{"compound": "TiMoSTe3", "space_group": "P3m1", "system": "-0.75% uniaxial deformation along [0001]", "method": "rev-vdW-DF2", "lattice parameter along the a axis [Å]": 3.547, "lattice constant c [Å]": 13.40, "density [g/cm³]": 6.354, "mean nearest-neighbor separation [Å]": 2.646, "shortest S–neighbor distance in the first coordination shell [Å]": 2.420, "maximum first-shell S–neighbour separation r_max [Å]": 2.420}
{"compound": "double perovskite Sr2MgMoO6", "space_group": "I4/m", "system": "-2.4% uniaxial deformation along [100]", "method": "PET-OMat-S (machine-learned potential)", "remark": "without LO-TO splitting", "highest-frequency Γ mode without LO–TO splitting [cm-1]": 782}
{"compound": "MoFeB2", "space_group": "Pmc21", "system": "+1% biaxial strain in the (100) plane", "method": "GGA-PBEsol", "mean atomic volume [A^3/atom]": 9.2}
{"compound": "V3CdN", "space_group": "Pm-3m", "method": "r²SCAN", "net spin moment [Bohr magnetons per atom]": 0.77}
{"compound": "BiNbSe4", "system": "sheet, +1.5% uniaxial strain in its plane, at right angles to a shortest lattice vector, other dimensions held", "method": "GGA-PBE", "work function φ [eV]": 5.76}
{"compound": "AgLiCl2", "space_group": "R-3m", "system": "+0.5% uniaxial deformation along [0001]", "method": "PBE+D3", "frequency of the lowest Γ-point optical mode (negative values denote imaginary frequencies) [cm-1]": 70.27}
{"compound": "AuInS2", "system": "sheet, on the lattice of AuInSe2", "method": "GGA-PBE", "mean nearest-neighbor separation [Å]": 2.549, "thickness d from the bottommost to the topmost atom [Å]": 3.398, "d_avg (S site to first-shell neighbours) [Å]": 2.574}
{"compound": "Ti2Ru3RhAl2", "space_group": "P4/mmm", "system": "+1% biaxial strain in the (001) plane", "method": "GGA-PBE", "average DOS within approximately ±0.2 eV of the Fermi level [states/eV per atom]": 0.365, "strain-induced change in total energy [meV atom⁻¹]": 3.123, "average in-plane stress (tensile positive) [GPa]": 4.045}
{"compound": "Ru5Co", "space_group": "P-3m1", "method": "GGA-PBE", "net spin moment [Bohr magnetons per atom]": 0.19}
{"compound": "BaSrTi2O6", "space_group": "P4/mmm", "system": "(001)-plane biaxial strain: +3%, cell clamped out of plane", "method": "GGA-PBEsol", "average electron effective mass [m_0]": 0.59}
{"compound": "AlInGa2As4", "space_group": "P-4m2", "system": "-1.5% uniaxial deformation along [110]", "method": "GGA-PBE", "calculated E_g [eV]": 0.49}
{"compound": "TaCu", "space_group": "Pm-3m", "system": "P4/mmm starting geometry", "method": "r²SCAN", "mean atomic volume [A^3/atom]": 14.9}